DFT results

ScBSb2 (Amm2) by DFT-PBEsol → DOS within ~0.4 eV of E_F 0.513 states/eV per atom
Cu₂InGaO₅ (P6₃/mmc) by DFT (LDA) → DOS within ~0.4 eV of E_F 0.642 states/eV per atom, largest local spin magnetic moment μ_spin 0.000 μB
Ti₃Ta₃Al₂C₄ (P-3m1), +2.4% isotropic strain within the (0001) plane by DFT-PBEsol → DOS within ~0.4 eV of E_F 0.323 states/eV per atom
W₂MoReS₈ (P3m1), uniaxial [11-20] strain of +2.4%, laterally clamped by GFN1-xTB (tight binding) → DOS within ~0.4 eV of E_F 0.242 states/eV per atom
NbWAl₁₀ (P312) by rSCAN (remark: doubtful) → DOS within ~0.4 eV of E_F 0.277 states/eV per atom
RuRhCo₂Al₄ (Pmm2), uniaxial [001] strain of +1.5%, laterally clamped by WC → DOS within ~0.4 eV of E_F 0.410 states/eV per atom
WRu₃O₈ (Pmmm), +1% isotropic strain within the (001) plane by DFT-PBEsol → DOS within ~0.4 eV of E_F 0.749 states/eV per atom, energy relative to the unstrained structure 3.825 meV atom⁻¹, average in-plane normal stress (+ tensile, − compressive) 6.185 GPa
Ta10Ge3Si3 (Fmm2) by DFT-PBE → DOS within ~0.4 eV of E_F 0.506 states/eV per atom
Au₂CuSn₃ (P-3m1), uniaxial strain ε = -2% along [1-100] by DFT-PBEsol → DOS within ~0.4 eV of E_F 0.344 states/eV per atom, energy relative to the unstrained structure 2.113 meV atom⁻¹, applied uniaxial stress (σ > 0 for tension) -1.514 GPa
Ca₃Cu₂O₄Cl₂ (I4/mmm), uniaxial strain ε = -1.2% along [001] by DFT (LDA) → DOS within ~0.4 eV of E_F 0.143 states/eV per atom
HfWSi₄ (P2/c) by BLYP → DOS within ~0.4 eV of E_F 0.307 states/eV per atom
WMoN₂ (Cc), -1% isotropic strain within the (001) plane by DFT-PBEsol → DOS within ~0.4 eV of E_F 0.404 states/eV per atom, energy relative to the unstrained structure 4.583 meV atom⁻¹, average in-plane normal stress (+ tensile, − compressive) -6.550 GPa